DFT results

Within rev-vdW-DF2, Co diffusion along the coincidence interface of Cu(111) with two sheets of 2H-MoS2 (periodic interface cell with 19:12 surface cells, 6.6° between the lattices, MoS2 strain -0.2% × -0.2%) (remark: the same calculation in r2SCAN missed its lab check; an idealized interface) is found to have a ΔE_seg (reference: most stable solute site in bulk Cu, negative = segregation favored) of -0.15 eV.